Crystal & Space group & System & Functional & Remark & Result \\
\hline
BaRuZnP & P4/nmm & - & PET-OMAD-S (machine-learned potential) & without LO-TO splitting & highest optical phonon frequency at Γ 380 cm^-1 \\
HfZrS2Se2 & P2_1/m & neutral missing Hf atom (V_Hf), 24-atom cell & HSE06+D3 & - & calculated maximum gap around the Fermi energy 1.472 eV; calculated highest occupied to lowest unoccupied eigenvalue gap 1.472 eV \\
RbNa2AuO2 & Pnnm & (100) surface, 11.2 Å film & PET-OMat-S (machine-learned potential) & - & surface energy σ 0.49 J/m^2 \\
Fe4Pt3Ni5 & P4/mmm & - & PBEsol & - & electronic DOS in a window of about ±0.4 eV centered on the Fermi energy 1.121 states/eV per atom; spin polarization ratio near the Fermi energy -28.19 %; maximum spin magnetic moment on a single atom 2.728 μB \\
Mg2MnNi3 & P63/mmc & (10-10) surface, 12.7 Å film & PBEsol & - & WF 4.00 eV \\
SrV3O8 & C2/m & - & rev-vdW-DF2+SOC & - & electronic DOS in a window of about ±0.4 eV centered on the Fermi energy 0.313 states/eV per atom; maximum spin magnetic moment on a single atom 0.830 μB; magnitude of the largest atomic orbital magnetic moment 0.041 μB \\
2H-TaS2 & - & Ge dopant on a S site (Ge_S), 1 in 16 & rev-vdW-DF2 & - & electronic DOS in a window of about ±0.4 eV centered on the Fermi energy 0.630 states/eV per atom \\
Sc3RhAl3Si2 & P-62m & - & PBEsol & - & elastic stiffness coefficient c33 213.0 GPa; elastic stiffness coefficient c44 107.0 GPa; ν (Hill average) 0.208; polycrystalline longitudinal elastic wave velocity v_l 7.495 km s⁻¹; S-wave velocity of the polycrystalline material 4.551 km s⁻¹; Debye characteristic temperature from elastic data 586.0 K \\
Na2ZnSnS4 & I-42m & - & PBEsol & - & density 3.037 g/cm³; average distance from each atom to its closest neighbor 2.445 Å; lattice constant a 5.438 Å; length of lattice vector c 13.25 Å; mean separation ⟨d⟩ between sodium and its 4 closest neighbors 2.712 Å \\
Hf4NiGe4 & C2/m & (110) facet, 3.5 Å film & PBEsol & - & WF 4.54 eV \\
ordered In0.75Al0.25As & Amm2 & neutral missing In atom (V_In) (site 2 of 2), 32-atom cell, from the pure elements & r2SCAN & - & formation energy 3.80 eV \\
ordered W0.75Mo0.25Se2 & P-6m2 & Sb dopant on a Se site (Sb_Se) (site 4 of 4), 1 in 24 & HSE06+D3(BJ) & doubtful: it includes the strain energy of another functional's geometry & substitutional energy 2.45 eV \\